Simulation summary

Within HSE06@PBE, a (100) slab of rutile germanium dioxide (4.4 Å thick film) is found to have an EA of 5.56 eV.